| crystal | symmetry | functional | result |
|---|---|---|---|
| La6Ru3Ag | P21/m | r²SCAN | states at the Fermi level per eV per atom of its element (La 5d) 0.69; states at the Fermi level per eV per atom of its element (La 4f) 0.054; states at the Fermi level per eV per atom of its element (Ru 4d) 0.22; states at the Fermi level per eV per atom of its element (Ag 4d) 0.030 |
| Zr3NiRu2Ga3 | #189 | r²SCAN | states at the Fermi level per eV per atom of its element (Zr 4d) 0.65; states at the Fermi level per eV per atom of its element (Ni 3d) 0.55; states at the Fermi level per eV per atom of its element (Ru 4d) 0.61; states at the Fermi level per eV per atom of its element (Ga 4s) 0.021; states at the Fermi level per eV per atom of its element (Ga 4p) 0.51 |
| MgAu10 | #12 | r²SCAN | states at the Fermi level per eV per atom of its element (Au 5d) 0.077 |
| Eu2RuRh4B4 | #69 | r²SCAN | states at the Fermi level per eV per atom of its element (Eu 5d) 0.19; states at the Fermi level per eV per atom of its element (Eu 4f) 1.68; states at the Fermi level per eV per atom of its element (Ru 4d) 0.67; states at the Fermi level per eV per atom of its element (Rh 4d) 0.35; states at the Fermi level per eV per atom of its element (B 2p) 0.21 |
| VNi4Cu3 | I4/mmm | r²SCAN | states at the Fermi level per eV per atom of its element (V 3d) 1.31; states at the Fermi level per eV per atom of its element (Ni 3d) 0.70; states at the Fermi level per eV per atom of its element (Cu 3d) 0.28 |
| Ti4Ir5Zn | #123 | r²SCAN | states at the Fermi level per eV per atom of its element (Ti 3d) 1.04; states at the Fermi level per eV per atom of its element (Ir 5d) 0.29; states at the Fermi level per eV per atom of its element (Zn 3d) 0.007 |
| Zr2V4Ge3C3 | #15 | r²SCAN | states at the Fermi level per eV per atom of its element (Zr 4d) 0.53; states at the Fermi level per eV per atom of its element (V 3d) 1.27; states at the Fermi level per eV per atom of its element (Ge 4s) 0.028; states at the Fermi level per eV per atom of its element (Ge 4p) 0.21; states at the Fermi level per eV per atom of its element (C 2p) 0.073 |
| Mg2Pt3Al9 | #63 | r²SCAN | states at the Fermi level per eV per atom of its element (Pt 5d) 0.080; states at the Fermi level per eV per atom of its element (Al 3p) 0.15 |
| Y2ZnAl3 | #69 | r²SCAN | states at the Fermi level per eV per atom of its element (Y 4d) 0.81; states at the Fermi level per eV per atom of its element (Zn 3d) 0.015; states at the Fermi level per eV per atom of its element (Al 3p) 0.24 |
| Sr2AuIn6 | #164 | r²SCAN | states at the Fermi level per eV per atom of its element (Sr 4d) 0.48; states at the Fermi level per eV per atom of its element (Au 5d) 0.13; states at the Fermi level per eV per atom of its element (In 5s) 0.087; states at the Fermi level per eV per atom of its element (In 5p) 0.38 |
| Ca2La5Si2 | #64 | r²SCAN | states at the Fermi level per eV per atom of its element (Ca 3d) 0.41; states at the Fermi level per eV per atom of its element (La 5d) 0.96; states at the Fermi level per eV per atom of its element (La 4f) 0.080; states at the Fermi level per eV per atom of its element (Si 3p) 0.18 |
| Y4SbTe2S | P2/m | r²SCAN+rVV10 | states at the Fermi level per eV per atom of its element (Y 4d) 0.69; states at the Fermi level per eV per atom of its element (Sb 5s) 0.006; states at the Fermi level per eV per atom of its element (Sb 5p) 0.079; states at the Fermi level per eV per atom of its element (Te 5s) 0.005; states at the Fermi level per eV per atom of its element (Te 5p) 0.092; states at the Fermi level per eV per atom of its element (S 3p) 0.039 |
| Ba2Au4Zn3Sn | P-4m2 | r²SCAN | states at the Fermi level per eV per atom of its element (Ba 5d) 0.55; states at the Fermi level per eV per atom of its element (Au 5d) 0.050; states at the Fermi level per eV per atom of its element (Zn 3d) 0.004; states at the Fermi level per eV per atom of its element (Sn 5s) 0.025; states at the Fermi level per eV per atom of its element (Sn 5p) 0.51 |
| BaCaPt2Ga4 | Amm2 | r²SCAN | states at the Fermi level per eV per atom of its element (Ba 5d) 0.44; states at the Fermi level per eV per atom of its element (Ca 3d) 0.31; states at the Fermi level per eV per atom of its element (Pt 5d) 0.21; states at the Fermi level per eV per atom of its element (Ga 4s) 0.055; states at the Fermi level per eV per atom of its element (Ga 4p) 0.44 |
| Rh3ZnAl2 | #123 | r²SCAN | states at the Fermi level per eV per atom of its element (Rh 4d) 0.29; states at the Fermi level per eV per atom of its element (Zn 3d) 0.012; states at the Fermi level per eV per atom of its element (Al 3p) 0.093 |
| Zr3Zn4 | #139 | r²SCAN | states at the Fermi level per eV per atom of its element (Zr 4d) 1.00; states at the Fermi level per eV per atom of its element (Zn 3d) 0.009 |